DFT results

CaTiSiO5 (calcium titanosilicate) [C2/c] by LDA → bulk elastic modulus 138 GPa [experimental value: bulk modulus = 131.4 GPa (titanite structure, A2/a, isothermal, high-pressure phase, fit to data above 3.6 GPa, K' fixed at 4, high-pressure X-ray diffraction)]
filled skutterudite CeOs4P12 by BLYP → bulk elastic modulus 144 GPa [experimental value: bulk modulus = 150 GPa (filled skutterudite, LaFe4P12 type, x-ray diffraction)]